MACE-MPA-0 (machine-learned potential) gives TiPdNiSi (F4̄3m, cubic) (remark: without LO-TO splitting) a maximum zone-center phonon frequency (no LO-TO splitting) of 252 cm⁻¹.

HSE06 gives Cu3Au-type CrPt₃ ((110) biaxial strain, ε = +1.5%) (remark: without LO-TO splitting) a maximum zone-center phonon frequency (no LO-TO splitting) of 221 cm⁻¹.

PBEsol gives ordered Ga₀.₂₅Al₀.₇₅N (C2/m, monoclinic) ((001) biaxial strain, ε = -2%) (remark: without LO-TO splitting) a maximum zone-center phonon frequency (no LO-TO splitting) of 747 cm⁻¹.

HISS gives Cd₂PbS₂Te (Imm2, orthorhombic) (remark: without LO-TO splitting) a maximum zone-center phonon frequency (no LO-TO splitting) of 297 cm⁻¹.